DFT results

At the r²SCAN level, Ca$_2$ZnH$_3$O$_3$F$_3$ in Cm, #8 (remark: doubtful: the cell and its end members may not have kept one structure) shows an energy of mixing from CaHOF and ZnHOF in the R3m structure of 8.533 meV/atom.